BaN6 in P63/m was studied in r²SCAN, where its ratio of the second-largest to the largest principal plasma energy equals 0.77.
Within r²SCAN, Bi4Ba3RbO12 in No. 167 is found to have a ratio of the second-largest to the largest principal plasma energy of 0.93, an imaginary part of the interband dielectric function averaged over 800–2500 nm of 1.1, an average C_abs/V of a small sphere in water (λ = 700–1350 nm) of 39.5 μm² per μm³ and an average C_abs/V of a small sphere in water (λ = 400–700 nm) of 8.0 μm² per μm³.
BiTe in P-3m1 (wavelength: 250, thickness: 10) was studied in PBEsol (remark: only rough, in a semimetal), where its ratio of the second-largest to the largest principal plasma energy equals 1.
Within r²SCAN, Pd5Mg3Li5Ge5 in No. 160 is found to have a ratio of the second-largest to the largest principal plasma energy of 1.
AcTeSe in No. 129 was studied in r²SCAN+rVV10, where its ratio of the second-largest to the largest principal plasma energy equals 1.
CdNaSb in No. 216 was studied in r²SCAN (remark: only rough, in a semimetal), where its ratio of the second-largest to the largest principal plasma energy equals 1.
RhLi2Sb in No. 216 was studied in r²SCAN, where its ratio of the second-largest to the largest principal plasma energy equals 1, its imaginary part of the interband dielectric function averaged over 800–2500 nm equals 11.5, its average C_abs/V of a small sphere in water (λ = 700–1350 nm) equals 8.5 μm² per μm³ and its average C_abs/V of a small sphere in water (λ = 400–700 nm) equals 44.6 μm² per μm³.
ThCr2Si2-type Pd2BaAs2 was studied in r²SCAN, where its ratio of the second-largest to the largest principal plasma energy equals 0.78 and its CIELAB a* − b* equals -11.
KNaBi2 in P4/mmm was studied in r²SCAN+rVV10, where its ratio of the second-largest to the largest principal plasma energy equals 1.
Within r²SCAN, Sc3Ti2N5 in I4/mmm is found to have a ratio of the second-largest to the largest principal plasma energy of 1, an imaginary part of the interband dielectric function averaged over 800–2500 nm of 4.5, an average C_abs/V of a small sphere in water (λ = 700–1350 nm) of 26.0 μm² per μm³ and an average C_abs/V of a small sphere in water (λ = 400–700 nm) of 11.3 μm² per μm³.
Cu3Te2Se in No. 25 was studied in r²SCAN+rVV10, where its ratio of the second-largest to the largest principal plasma energy equals 0.82.
Ba3SbF4 in No. 123 was studied in r²SCAN+rVV10, where its ratio of the second-largest to the largest principal plasma energy equals 1.
TaCaN2 in No. 166 was studied in r²SCAN, where its ratio of the second-largest to the largest principal plasma energy equals 1.
Within r²SCAN, SnPdMg in No. 216 is found to have a ratio of the second-largest to the largest principal plasma energy of 1.
Within r²SCAN, CdMgLi2 in No. 216 is found to have a ratio of the second-largest to the largest principal plasma energy of 1.
RhNa2Sb in No. 216 was studied in r²SCAN, where its ratio of the second-largest to the largest principal plasma energy equals 1, its imaginary part of the interband dielectric function averaged over 800–2500 nm equals 10.1, its average C_abs/V of a small sphere in water (λ = 700–1350 nm) equals 10.5 μm² per μm³ and its average C_abs/V of a small sphere in water (λ = 400–700 nm) equals 31.7 μm² per μm³.